DFT (r2SCAN) gives La2SiO (R-3m) an E_form of -1.72 eV atom⁻¹.
hybrid DFT (HSE06) predicts that Zn16PdHf15O48 (R3) has a calculated fundamental gap including spin–orbit effects of 3.78 eV, a crystal density of 8.29 g cm⁻³ and a decomposition energy (negative if stable) of 79 meV/atom.
r2SCAN+rVV10 predicts that K3CsSi2As4 (Cm) has a bulk modulus K of 23 GPa.
DFT (r2SCAN) predicts that MgCd2ZnSe4 (I-4) has a crystal density of 4.93 g cm⁻³, a decomposition energy (negative if stable) of 8 meV/atom and a cohesive energy of 2.88 eV atom⁻¹.
r2SCAN, against HSE06's band edges gives a H_{i} center in ZnMg2O3 (P4/mmm) a defect formation energy of the +1 hydrogen interstitial at the valence band edge with respect to gaseous H2 of -0.05 eV.
r2SCAN+rVV10 gives Cd2TeSe (Cmmm) an E_form of -0.57 eV atom⁻¹.
vdW-DF-cx predicts that LaTe3 (P21/m) has a mean atomic volume of 34.2 Å³ per atom.
DFT (PBEsol) predicts that Ca18Mg5PtO24 (P-1) (compare: mixture) has a volume V from the PBE functional revised for solids (PBEsol) of 12.67 Å³ per atom and a formation energy calculated with the PBEsol functional of -2.789 eV atom⁻¹.
r2SCAN+rVV10 gives Zr5Y3CsN9 (P63mc) a magnetic moment per atom of 0.00 μB per atom.
DFT (r2SCAN) gives In3Rh2As (Fmm2) an E_form of -0.35 eV atom⁻¹.
r2SCAN+U gives LiCrSiO4 (Imma) an E_form of -2.67 eV atom⁻¹.
hybrid DFT (HSE06) gives ZnMn2O3 (C2/m) a calculated VBM–CBM gap of 1.82 eV.
hybrid DFT (HSE06) predicts that LaBa3LiTeO8 (Cmcm) has a calculated VBM–CBM gap of 4.34 eV.
DFT (r2SCAN) gives Au3Ag2Pt3B (P-62m) an E_form of -0.01 eV atom⁻¹.
DFT (r2SCAN) gives a Va_{Ge}^{0} center in V2Ge2N (P63/mmc) (Ge-rich) a ΔEf of 0.60 eV.
DFT (r2SCAN) predicts that chopinite Mg3P2O8(001) has a surface energy σ of 0.66 J m⁻².
DFT (r2SCAN) predicts that ScTi2Tc4 (R-3m) has a crystal density of 8.26 g cm⁻³, a decomposition energy (negative if stable) of 31 meV/atom, a cohesive energy of 5.90 eV atom⁻¹ and a DOS at the Fermi level of 0.55 per eV per atom.
DFT (r2SCAN) predicts that Li5Ag3Be4F16·4H2O (P1) has a hole self-trapping energy of 1.79 eV and a STH level depth of 3.69 eV.
HSEsol gives InBiLa2O7 (P4122) a calculated minimum direct energy gap of 2.12 eV, a calculated fundamental gap including spin–orbit effects of 2.15 eV, a crystal density of 7.52 g cm⁻³ and a decomposition energy (negative if stable) of -25 meV/atom.
HSE06+D3 predicts that ZnHgGeS4 (I-4) has a mean atomic volume of 21.3 Å³ per atom.
DFT (r2SCAN) predicts that ScPrS3 (Pnma) has a mean atomic volume of 22.6 Å³ per atom.
DFT (r2SCAN) predicts that Lu2Ge2O7(100) (Pnma) has a surface energy σ of 0.99 J m⁻².
DFT (r2SCAN) predicts that ThAs2 (Pnma) has an E_form of -1.22 eV atom⁻¹.
DFT (r2SCAN) gives the (20-21) surface of TaWCN (P3m1) a surface energy σ of 3.31 J m⁻².